## CaMgVI6 in P312, (0001)-plane biaxial strain: +2%
rVV10 results
magnetic moment per atom: 0.33 μ_B/atom

## ordered RbVBr1.5Cl1.5 in Pm
r2SCAN meta-GGA results
remark: not the ground state; doubtful: two programs disagree under PBEsol
magnetic moment per atom: 0.60 μ_B/atom

## WRu2Ni in P4/mmm, lattice parameters set to NbRu2Ni values
r2SCAN meta-GGA results
magnetic moment per atom: 0.00 μ_B/atom

## Li3CeBi2 in P-3m1, (10-10)-plane biaxial strain: +0.75%
HISS results
magnetic moment per atom: 0.17 μ_B/atom

## manganese fluorotitanate (MnTiF6) in Fm-3m, uniaxial strain ε = -2% along [111]
PBEsol+U results
magnetic moment per atom: 0.62 μ_B/atom

## VF3 in Pm-3m
MS1 results
magnetic moment per atom: 0.50 μ_B/atom

## Y2MoNbSi2 in P-4m2
optB88-vdW results
magnetic moment per atom: 0.00 μ_B/atom

## Ni8Sn in I4/mmm
HSE03 results
remark: doubtful: it relaxed to a cell whose proportions differ from the given one's by over 8%
magnetic moment per atom: 0.59 μ_B/atom